Simulation summary

Compound; Theory; Remark; Result
amorphous Ge39Te61; r2SCAN with HSE06's shift; "a learned potential made the glass; this method failed a lab check: Tauc gap, between like materials"; calculated Tauc gap 0.399 eV
amorphous Ga17Si24Se59; r2SCAN with HSE06's shift; "a learned potential made the glass; this method failed a lab check: Tauc gap, between like materials"; calculated Tauc gap 2.14 eV
amorphous Al0.66La0.34O0.644N0.571; r2SCAN with HSE06's shift; a learned potential made the glass; "calculated Tauc gap 3.70 eV; n at 633 nm 2.094"
amorphous Ge28As28Te23Se21; r2SCAN with HSE06's shift; "a learned potential made the glass; this method failed a lab check: Tauc gap, between like materials"; calculated Tauc gap 0.845 eV
amorphous 39.9Al2O3·50.3SiO2·9.8CaO; r2SCAN with HSE06's shift; a learned potential made the glass; "calculated Tauc gap 6.21 eV; n at 633 nm 1.576"
amorphous As36Ga28S36; r2SCAN with HSE06's shift; "a learned potential made the glass; this method failed a lab check: Tauc gap, between like materials"; calculated Tauc gap 1.42 eV
amorphous 35.5Al2O3·38.7HfO2·16.9La2O3·8.9Y2O3; r2SCAN with HSE06's shift; a learned potential made the glass; "calculated Tauc gap 5.86 eV; n at 633 nm 1.911"
amorphous Ge12Si30Te58; r2SCAN with HSE06's shift; "a learned potential made the glass; this method failed a lab check: Tauc gap, between like materials"; calculated Tauc gap 1.10 eV
amorphous Ge40Te6S54; r2SCAN with HSE06's shift; "a learned potential made the glass; this method failed a lab check: Tauc gap, between like materials"; calculated Tauc gap 1.49 eV
amorphous 41.1Al2O3·23.4B2O3·22.4Li2O·13.1SiO2; r2SCAN with HSE06's shift; a learned potential made the glass; "calculated Tauc gap 6.37 eV; n at 633 nm 1.580"
amorphous 75.3SiO2·13.5Na2O·4.1P2O5·7.1BaO; r2SCAN with HSE06's shift; a learned potential made the glass; "calculated Tauc gap 6.50 eV; n at 633 nm 1.502"
amorphous 78.8HfO2·21.2Al2O3; r2SCAN with HSE06's shift; a learned potential made the glass; "calculated Tauc gap 5.71 eV; n at 633 nm 1.970"
amorphous 82SiO2·12.4Li2O·5.6ZnO; r2SCAN with HSE06's shift; a learned potential made the glass; "calculated Tauc gap 5.96 eV; n at 633 nm 1.502"
amorphous Sn57Si25W18 oxide; r2SCAN with HSE06's shift; a learned potential made the glass; "calculated Tauc gap 3.84 eV; n at 633 nm 1.885"
amorphous Si22In13Te42Se23; r2SCAN with HSE06's shift; "a learned potential made the glass; this method failed a lab check: Tauc gap, between like materials"; calculated Tauc gap 1.35 eV
amorphous Al0.62Sr0.25La0.13ON0.25; r2SCAN with HSE06's shift; a learned potential made the glass; "calculated Tauc gap 4.33 eV; n at 633 nm 1.846"
amorphous 81.7HfO2·10.1Al2O3·8.3Y2O3; r2SCAN with HSE06's shift; a learned potential made the glass; "calculated Tauc gap 5.56 eV; n at 633 nm 2.020"
amorphous 62.6Al2O3·37.4MgO; r2SCAN with HSE06's shift; a learned potential made the glass; "calculated Tauc gap 5.13 eV; n at 633 nm 1.665"
amorphous Ge38Te24S38; r2SCAN with HSE06's shift; "a learned potential made the glass; this method failed a lab check: Tauc gap, between like materials"; calculated Tauc gap 0.968 eV
amorphous 91.9HfO2·8.1La2O3; r2SCAN with HSE06's shift; a learned potential made the glass; "calculated Tauc gap 5.55 eV; n at 633 nm 2.076"
amorphous Ta74Zr26 oxide; r2SCAN with HSE06's shift; a learned potential made the glass; "calculated Tauc gap 4.67 eV; n at 633 nm 2.160"
amorphous 27SiO2·73TeO2; r2SCAN with HSE06's shift; a learned potential made the glass; "calculated Tauc gap 3.74 eV; n at 633 nm 1.990"
amorphous Si0.62B0.27Ca0.11O1.298N0.305; r2SCAN with HSE06's shift; a learned potential made the glass; "calculated Tauc gap 6.17 eV; n at 633 nm 1.587"
amorphous Hf42La31Al15Zr12 oxide; r2SCAN with HSE06's shift; a learned potential made the glass; "calculated Tauc gap 5.53 eV; n at 633 nm 2.039"